DFT results

Q: What does r²SCAN+rVV10 give for the reaction Si-H* + Si(nPr)(OMe)3 → Si-Si(nPr)(OMe)2* + MeOH (ligand exchange on a hydrogen-ended surface) on silicon (100)-(2×1) surface, dimer dangling bonds each saturated by one H (in-plane supercell area 1.18 nm²) (remark: not checked against measurements)?
A: The adsorption energy prior to reaction, negative for binding is -0.48 eV, the overall reaction energy, from separated reactants to separated products is 0.62 eV, the ΔE$_{rxn}$ from the separated reactants to the adsorbed products, prior to desorption is 0.30 eV and the desorption energy of the gas-phase product is 0.32 eV.

Q: What does r²SCAN+rVV10 give for the reaction O-H* + Sb(OEt)3 → O-Sb(OEt)2* + EtOH (first ligand exchange) on α-cristobalite SiO2(101) with 4.9 single silanols per nm² (1.63 nm² cell) (remark: not checked against measurements)?
A: The adsorption energy prior to reaction, negative for binding is -1.32 eV, the overall reaction energy, from separated reactants to separated products is -0.76 eV, the energy change from the separated reactants to the separated products, at the energetically preferred site found is -0.96 eV, the ΔE$_{rxn}$ from the separated reactants to the adsorbed products, prior to desorption is -1.63 eV and the desorption energy of the gas-phase product is 0.87 eV.